[r2SCAN+rVV10] Cd₂Zn₅Fe₂S₁₀ (Pma2), element: Fe: Fe EFG Vzz = -3.45 10²¹ V/m², iron quadrupole asymmetry parameter = 0.42
[r2SCAN+rVV10] La₂Te₃ (P4₂/nmc): E_f = -1.84 eV atom⁻¹; vs observed: La2Te3 (I-43d): formation enthalpy -724 kJ/mol (298 K)
[r2SCAN] BaMnNi3ZnInGeAs (P4/nmm): net spin moment = 0.00 μB/atom
[r2SCAN+rVV10] BiTi2O6 (P-1): E_f = -2.63 eV atom⁻¹
[r2SCAN+rVV10] Fe₂Ga₂Te₅ (Pmn2₁): maximum local moment m_max = 3.19 Bohr magnetons, saturation magnetisation μ_0M_s = 0.00 T, FM stabilisation energy against the most favourable competing order = -123 meV per magnetic atom
[HSE06] AlGeSe (P6₃mc): calculated Eg = 1.35 eV
[r2SCAN] WCu (P1̄): net spin moment = 0.00 μB/atom
[r2SCAN+rVV10] CoHfS₃ (P3m1): E_f = -1.26 eV atom⁻¹
[r2SCAN] CaAlSn₅ (P4/mmm): crystallographic density Dx = 5.89 g/cm³, E_compound − E_competing phases = 183 meV/atom, crystal binding energy relative to isolated atoms = 3.19 eV atom⁻¹, total DOS at the Fermi energy = 0.50 per eV per atom
[r2SCAN] W₂Mo₂Mn (P4/nmm): crystallographic density Dx = 13.07 g/cm³, E_compound − E_competing phases = 9 meV/atom, crystal binding energy relative to isolated atoms = 6.08 eV atom⁻¹, total DOS at the Fermi energy = 0.53 per eV per atom
[r2SCAN] Ga₂B (C2/c): average volume per atom = 15.8 Å³/atom
[r2SCAN] Ca2CuSnGeAs (R3m): net spin moment = 0.00 μB/atom
[r2SCAN] (0001) WN₂ surface (P6̄m2): E_vac − EF = 6.72 eV
[PBEsol] AgGaS2 (R-3m), (11-26) surface: specific surface energy = 0.25 J m-2
[r2SCAN+rVV10] Ag₃RuS₈ (R3̄): E_f = -0.24 eV atom⁻¹
[r2SCAN+rVV10] Mn₇Rh₈S (Pm3̄m): maximum local moment m_max = 3.90 Bohr magnetons, saturation magnetisation μ_0M_s = 1.68 T, absolute value of the spin polarization at EF = 58 %, FM stabilisation energy against the most favourable competing order = 22 meV per magnetic atom
[r2SCAN+rVV10] GaO (Pbca): bulk elastic modulus = 78 GPa
[r2SCAN+rVV10] Sn₂(PO₄)F (P2₁), spin polarisation off: E_f = -2.10 eV atom⁻¹
[r2SCAN] PdAsS (P2₁3): E_f = -0.41 eV atom⁻¹
[r2SCAN+rVV10] Ru2SiO7 (C2/c): maximum local moment m_max = 0.97 Bohr magnetons, saturation magnetisation μ_0M_s = 0.00 T, FM stabilisation energy against the most favourable competing order = -138 meV per magnetic atom
[HSE06] MgBe2H6 (P21): calculated minimum vertical gap between the valence and conduction bands = 6.03 eV
[r2SCAN] MgRhIr₂Zn₆ (Cmmm): E_f = -0.29 eV atom⁻¹
[r2SCAN] FeAsTe (Pbca): net spin moment = 0.00 μB/atom
[r2SCAN+rVV10] FeV₃S₄Cl₄ (Cc): average volume per atom = 19.8 Å³/atom